Simulation summary

When O-site C with added H close to the a-Al2O3/a-InGaZnO4 interface (0.1 Å deep in a-InGaZnO4, measured from interface 2) is calculated with DFT (r2SCAN) (remark: one site in one model; one charge is only metastable; the glass itself may hold the carrier; the defect moves or rebonds away from this site; its depth differs with its charge; the same calculation in HSE06 missed its lab check), the transition level above valence band of amorphous InGaZnO4 (+3/-1) is 1.87 eV.

When In on Si's site near the interface of amorphous SiO2 on amorphous InGaZnO4 (model 2) (5.7 Å into the amorphous SiO2 from interface 1, at a site bonded to 4 O) is calculated with hybrid DFT (HSE06) (remark: one site in one model; involves a charge at which the stack's own anions bond to each other; this method missed its lab check), the transition level above valence band of amorphous InGaZnO4 (+1/0) is 0.12 eV, the transition level below conduction band of amorphous InGaZnO4 (+1/0) is 2.50 eV, the transition level above valence band of amorphous SiO2 (+1/0) is 1.28 eV and the transition level below conduction band of amorphous SiO2 (+1/0) is 6.19 eV.

We ran TASK on C-on-O substitutional defect near the amorphous HfO2/amorphous InGaZnO4 heterointerface (0.9 Å deep in a-InGaZnO4, measured from interface 1) (remark: one site in one model; the glass itself may hold the carrier; includes a wider rearrangement of the stack; the same calculation in HSE06 missed its lab check) and found that its transition level above valence band of amorphous InGaZnO4 (0/-2) is 2.41 eV.